monoclinic Fe₂Ni₇Pt₂ [C2/m, monoclinic]
functional: PET-OMat-S (machine-learned potential)
energy of formation: -0.1 eV per atom

monoclinic Cd₃KLiO₄ [Cm, monoclinic]
functional: r²SCAN
energy of formation: -1.4 eV per atom

tetragonal Cl₅K₂MoO [I4mm, tetragonal]
functional: r²SCAN
energy of formation: -1.8 eV per atom

triclinic C₈H₅BrN₂O₆ [P1̄, triclinic]
functional: r2SCAN+D3(BJ)
energy of formation: -0.2 eV per atom

cubic Co₂MgZr [Fm3̄m, cubic]
functional: LDA
energy of formation: -0.2 eV per atom

L12 AgCu₃
functional: r2SCAN-L
energy of formation: 0.1 eV per atom

NiRh2Ge3 [P-3m1]
functional: PET-OMat-S (machine-learned potential)
energy of formation: -0.2 eV per atom

orthorhombic MoPd₂ [Immm, orthorhombic]
functional: r2SCAN+D3(BJ)
energy of formation: -0.1 eV per atom

CsNbCl6 [R-3m]
functional: PET-MAD-S 1.6 (machine-learned potential)
energy of formation: -1.8 eV per atom

Ag4Hg2SiGeSe4Te4 [C2]
functional: HSE06
energy of formation: -0.3 eV per atom

rhombohedral AlCaCu₂ [R3̄m, rhombohedral]
functional: vdW-DF3-opt2
energy of formation: -0.3 eV per atom

cubic BHfRh₃ [Pm3̄m, cubic]
functional: RPA@r2SCAN
energy of formation: -0.8 eV per atom

orthorhombic Al₂CuNi₂Pd [Amm2, orthorhombic]
functional: PBEsol
energy of formation: -0.5 eV per atom

rhombohedral As₃Ga₇Sb₄ [R3, rhombohedral]
functional: PBEsol
energy of formation: -0.2 eV per atom

Bi3AsS3Te3 [Pm]
functional: rev-vdW-DF2
energy of formation: -0.3 eV per atom

orthorhombic AlNbO₄ [P2₁2₁2, orthorhombic]
functional: optPBE-vdW
energy of formation: -3.0 eV per atom